First-principles data

At the revPBE level, AsAuK5P (P6_3mc, hexagonal) shows an enthalpy of mixing ΔH_mix from the P63/mmc end members K5AuAs2 and K5AuP2 of -0.631 meV atom⁻¹ and a hole effective mass m_h* harmonically averaged over directions of 2.319 m_e.